When the reaction Hacac → acac* + H* (by O-H scission; Hacac = acetylacetone (enol)) on hydroxylated monoclinic ZrO2(-111), with 4.5 bridging OH per nm² (1.33 nm² cell) is calculated with r2SCAN+rVV10 (remark: not checked against measurements), the reaction energy from the separated reactants to the adsorbed products is -1.73 eV.
When CH₂CHCCH(a) → CH₂CHCC(a) + H(a) on the Mo(110) facet is calculated with r2SCAN+rVV10//rev-vdW-DF2 (remark: not checked against measurements), the ΔE of reaction with adsorbates at infinite separation is -0.05 eV.
We ran r2SCAN+rVV10//rev-vdW-DF2 on CH₂CHCHC(a) → CHCHCHC(a) + H(a) on the Ru(0001) facet (remark: not checked against measurements) and found that its ΔE of reaction with adsorbates at infinite separation is -0.54 eV.
When the CHCHCHCCHCHC + O → CCHCHCCHCHC + OH reaction with all species adsorbed on Rh(211) is calculated with r2SCAN+rVV10//rev-vdW-DF2 (remark: not checked against measurements; the slab's lower magnetic state isn't used), the ΔE of reaction with adsorbates at infinite separation is -0.71 eV.
When the reaction [S]* + HfCp(NMe2)3 → NMe2* + [S]Hf(C5H5)(NMe2)2* (HfCp(NMe2)3 = (cyclopentadienyl)tris(dimethylamido)hafnium) at a full inhibitor layer of butanethiol (bound by BuSH → C4H9* + S* + ½ H2; 2.7 per nm²) on bare (110) face of tungsten (1.48 nm² cell) is calculated with r2SCAN+rVV10 (remark: not checked against measurements), the reaction energy from the separated reactants to the adsorbed products is 0.65 eV and the ΔE_rxn (separated reactants → separated products) is 3.57 eV.
When the reaction Si-O + HF → Si-F + H-O of one molecule with one Si-O bond in a-SiO₂ (at one 1.62 Å bond picked as typical, with the attacked Si bonded to 4 O, and the leaving O to 2 Si at an angle of 128° to the bond) is calculated with PBE0-D3(BJ) on r2SCAN+rVV10 geometries (remark: the same calculation in r2SCAN+rVV10 missed its lab check on reaction energies; a learned potential made the glass), the Δ_rE relative to the infinitely separated molecule and glass, negative if exoergic is 0.40 eV.
We ran RPBE//rev-vdW-DF2 on the reaction CH3C(CH3)C(CH3)CH3* → CH3C(CH2)C(CH3)CH3* + H* on Al-terminated RuAl(100) (remark: not checked against measurements) and found that its ΔE of reaction with adsorbates at infinite separation is -0.43 eV.
We ran r2SCAN+rVV10//rev-vdW-DF2 on SiH₃I* decomposition to SiH₃* + I* on the Si termination of C49-TiSi₂(021) in the a < c < b cell setting (remark: not checked against measurements) and found that its ΔE of reaction with adsorbates at infinite separation is -1.77 eV.